Computed values

Q: What does r2SCAN give for La2Cu3AlGe4 (space group P-4m2)?
A: The reflectivity at 450 nm is 52 %, the reflectivity at 550 nm is 54 %, the reflectivity at 633 nm is 53 % and the reflectivity at 650 nm is 53 %.